Calculated properties

tetragonal W<sub>2</sub>AlSb<sub>3</sub> (No. 115) / DFT (PBEsol) (remark: without LO-TO splitting) / ω<sub>max</sub>(Γ): 355 1/cm
K2ScSbTeS3 (Pm) / r2SCAN meta-GGA / average distance from Te to its 3 nearest neighbors: 2.951 angstrom / average distance from S to its 3 nearest neighbors: 2.733 angstrom